Computed values

According to r2SCAN ΔSCF on r2SCAN+rVV10 geometries, a Hf atom (in C4H11HfN2; bonded to 2 N and C, and to 2 O of the surface) of the adsorbed product of the step O-Hf(NMe2)3* → O-Hf(NMe2)(NMeCH2)* + HNMe2 (earlier: Hf(NMe2)4 binds at O-H and loses NMe2 as HNMe2) on hydroxyl-covered monoclinic HfO₂(1̄11) with OH densities of 2.3 nm⁻² (terminal) and 2.3 nm⁻² (bridging) (coverage 0.76 × 10¹⁴ cm⁻²) (remark: not checked against measurements; the product may have lower forms; less sure for a transition metal in a compound) has a change in hafnium 4f7/2 binding energy from Hf bound to 4 N in tetrakis(dimethylamino)hafnium gas of 0.27 eV, an initial-state part of the Hf 4f7/2 shift (relative to Hf bonded to 4 N in gaseous Hf(NMe2)4) of 1.18 eV and a final-state (screening) part of the Hf 4f7/2 shift (relative to Hf bonded to 4 N in gaseous Hf(NMe2)4) of -0.91 eV.
According to PBEsol ΔSCF on r2SCAN+rVV10 geometries, a Hf atom (in C7H20HfN3; bonded to 3 N, and to 2 O of the surface) of the adsorbed product of the step O-Hf(NEtMe)3* + MeNH2 → O-Hf(NHMe)(NEtMe)2* + HNEtMe (earlier: Hf(NEtMe)4 binds at O-H and loses NEtMe as HNEtMe) on hydroxylated α-cristobalite SiO₂(101) (single silanols, 4.9 OH/nm²) (coverage 0.61 × 10¹⁴ cm⁻²) (remark: not checked against measurements; the product may have lower forms; less sure for a transition metal in a compound) has a hafnium 4f7/2 photoemission binding-energy shift ΔE_b, referenced to Hf bound to 4 N in tetrakis(ethylmethylamino)hafnium gas of 0.81 eV.